Computed values

Within HSE06 on r2SCAN geometries, a Ga atom (bonded to 5 O; 3.55 Å from the defect) at an O vacancy holding one H (charge -1; as H on metal; the missing O was bonded to 3 Ga; nearest metals Ga at 1.4 Å, Ga at 1.9 Å, Ga at 2.0 Å, Ga at 3.2 Å and Ga at 3.5 Å) in amorphous In-Ga oxide (In:Ga = 1:5) (remark: such values missed their lab check; a learned potential made the glass; metals trap two of the electrons, and in HSE06 such forms are almost never as stable as charge +1) is found to have a quadrupole interaction constant C_Q of the ⁷¹Ga nucleus of -23.2 MHz.

A self-supporting film (orientation (10-10), thickness 3 nm) of Pd2Al3 in P-3m1 (25 atomic planes, both outermost planes Al, [0001] transport at 300 K) was studied in r2SCAN meta-GGA (remark: not checked against measurements), where its ballistic electrical conductance per unit transverse length equals 12.7 G₀/nm, its specific ballistic conductance Gb/A equals 0.329 ×10¹⁵ S/m², its Sharvin conductance per unit area relative to the bulk value equals 0.757 and its σ/σ_bulk (same constant τ) equals 0.709.

Y substituting for Hf paired with Nb substituting for Hf in m-HfO2 (q = +1, S = 1/2, approximately C1 symmetry) was studied in HSE06 hybrid DFT, where its spin population summed over all Hf atoms equals -0.03 electrons, its spin population summed over all Nb atoms equals 0.00 electrons, its spin population summed over all O atoms equals 1.04 electrons and its spin population summed over all Y atoms equals 0.00 electrons.

Within ωB97X-D3(BJ), the gas-phase reaction Hf(CH3)2Cp2 + Si(CH3)(OSiH3)3 → Hf(CH3)3Cp + Si(OSiH3)3(cyclo[CHCHCHCHCH]) (second reactant: a molecular model of a methyl; surface modeled: a low-k organosilicate) is found to have a new Hf–C bond length in the first product of 2.23 Å, a Mayer bond order of the first product's new hafnium–carbon bond of 1.01, a first product's Hirshfeld charge on hafnium of 0.66 e, a length of the new silicon–carbon bond in the second reaction product of 1.87 Å, a Mayer bond order (MBO) of the newly formed Si–C bond in the second product of 0.98 and a Hirshfeld charge of the reaction-site Si atom in the second product of 0.56 e.

Within LDA on r2SCAN+rVV10 geometries, a shorted capacitor of polar (Pca21) Hf0.5Zr0.5O2 (111) between Ir(111) electrodes (6 cation planes thick, ordered alloy, fcc Ir strained to fit the film, abrupt single-domain model, polarization counted from cubic fluorite, with 1 O added for each outermost cation at its top interface) (remark: not checked against measurements; such voltages were far off in lab checks, mostly with the wrong sign) is found to have a built-in bias Vbi (TE minus BE electron barrier, D = 0) of 0.81 V.

A surface Cu atom (bonded to 8 Cu, and to Cl of the adsorbate; level with the adsorbate-free surface's top heavy atom; one of 6 alike) beside the adsorbed product of the step WCl5 → WCl4* + Cl* on bare Cu(100) (coverage 0.99 per nm²) was studied in PBEsol ΔSCF on r2SCAN+rVV10 geometries (remark: its lab check passed, but had no case like this; may be in another magnetic state; the product may have lower forms), where its Cu 2p3/2 binding energy (referenced to the Fermi level, calibrated to one measured line) equals 932.42 eV and its Cu 2p3/2 CLS relative to the substrate component equals -0.39 eV.

Cd on Ga's site next to O on P's site in zinc-blende GaP in F-43m (charge -1, spin 1/2, about C3v symmetry, nucleus: Cd with 1 O at 2.43 Å and 3 P at 2.52 Å, part of the defect, 3.49 Å from the atom with the most spin) was studied in HSE06 hybrid DFT (remark: this charge is never the stable one; probably depends on the cell's size; rough, as it's sensitive to the k-mesh; the isotropic part lacks core polarization), where its A_iso(¹¹¹Cd) equals -240 MHz and its axial part (A∥ − a_iso)/2 of the cadmium-111 hyperfine interaction equals -15.3 MHz.

Within r2SCAN with HSE06 band edges + a polaron self-interaction correction, a Ta interstitial defect in Si2CN4 in Aea2 (remark: a lower state may be missing) is found to have a ZPL position for electron capture by a center of charge 0 of 2.76 eV, a Franck-Condon shift dFC for capture of an electron by a center of charge 0 of 0.81 eV, a mean phonon energy of the q → q − 1 electron-capture transition with q = 0 of 97 meV, a lower bound on the Huang–Rhys factor S for electron capture in charge state 0 of 8.3, a classical electron capture barrier ΔEb (initial charge 0) of 1.17 eV and a PL FWHM (300 K, electron capture, initial charge 0) of 0.68 eV.

Within RPBE//rev-vdW-DF2, the reaction Co(acac)2* → Co(CH3C(O)CHC(CH2)O)(acac)* + H* on Si-terminated CoSi2(111) precovered with 4.0 CH3 per nm² (1.49 nm² cell, acac: acetylacetonate) (remark: the surface itself rearranges; it binds differently on the clean surface) is found to have a difference in gas-referenced transition-state energy between the covered and clean surfaces (covered − clean) of 0.87 eV.

Rh(cyclo[CCH2CH2CHCHCH2CH2CH]) on O-precovered Rh(211) (15.0 O atoms/nm²) (A = 1.07 nm²) was studied in r2SCAN+rVV10//rev-vdW-DF2 (remark: the same calculation in rev-vdW-DF2 missed its lab check on clean surfaces; the surface itself rearranges; the search may have missed a lower arrangement of the layer; the clean surface was searched harder than the layer; the slab's lower magnetic state isn't used), where its adsorption energy relative to that on the clean surface (positive = destabilized) equals 1.62 eV.

A H interstitial defect in diamond-cubic Ge in Fd-3m (at the measured lattice, charge 0, spin 1/2, about D3d symmetry, nucleus: H with 2 Ge at 1.67 to 1.68 Å, part of the defect, 1.67 Å from the atom with the most spin) was studied in DD-PBE0 on HSE06 geometries (remark: this charge is never the stable one; probably depends on the cell's size), where its ¹H Fermi contact coupling equals -15.0 MHz, its axial component b of the ¹H hyperfine tensor (with A∥ = a + 2b) equals 5.46 MHz and its site spin magnetisation (Voronoi-cell integration) equals 0.038 electrons.

The band of the antisymmetric Hf-Cl stretch of Cl bonded to Hf (one mode per cell) at the reacting site after the step Hf-O-H* + HfCl4 → Hf-O-HfCl3* + HCl (earlier: HfCl4 binds at O-H and loses Cl as HCl, then H2O replaces the grafted group's Cl with OH, releasing HCl (three times)) on α-cristobalite SiO2(101) with 4.9 single silanols per nm² (1.6 nm² cell) was studied in DFT (PBEsol) (remark: the product may have lower forms), where its mean bond length ⟨r⟩ of the stretching bonds equals 2.402 Å.

Sn substituting for Ga paired with In substituting for Ga in wurtzite GaN in P6_3mc (charge +1, atom: In with 4 N at 2.09 to 2.13 Å, part of the defect) was studied in HSE06 ΔSCF on r2SCAN geometries (remark: such values missed their lab check, which had only other elements), where its In 3d BE shift referenced to the indium-on-gallium defect with charge 0 equals 0.46 eV.

Within LDA on r2SCAN+rVV10 geometries, an isolated slab with 6 metal-atom layers built from bulk P42/nmc ZrO2 in the (101) orientation (indexed with a 3.6 × 3.6 × 5.2 Å unit cell, 1×2 lateral cell, unpassivated faces, 2 Al at Zr sites plus 1 vacant O site per 91 Å² cell, dopants in the outermost cation layer) (remark: not checked against measurements) is found to have an E_sol (α-Al2O3 and m-ZrO2 references) of 0.820 eV per Al and a change in the vacuum level difference across the slab relative to the undoped slab (surface closer to the dopants minus surface farther away) of 0.06 eV.

An O interstitial paired with Si substituting for Hf in HfZrO4 in Pc (polar orthorhombic phase, Hf and Zr in alternate (001) planes, charge -1, spin 1/2, about C1 symmetry, nucleus: Zr with 8 O at 2.13 to 2.45 Å, 2.29 Å from the atom with the most spin) was studied in HSE06 hybrid DFT (remark: this charge is never the stable one; the isotropic part is numerically unsure by about 3 MHz; the isotropic part lacks core polarization), where its A(⁹¹Zr) principal value (smallest in magnitude) equals 9.34 MHz, its ⁹¹Zr hyperfine interaction tensor eigenvalue of second-largest magnitude equals 9.97 MHz and its zirconium-91 principal hyperfine coupling (largest in magnitude) equals 11.9 MHz.

Within optB88-vdW//rev-vdW-DF2, the reaction Si2H6* → 2 SiH3* on Co/Si-terminated CoSi(100) precovered with 2.6 acac per nm² (1.56 nm² cell, acac: acetylacetonate) (remark: not checked against measurements; the surface itself rearranges; the layer rearranges into a higher form than its reference, and a lower one may exist; it may split as it lands) is found to have a ΔE_rxn (species adsorbed separately) of -0.02 eV.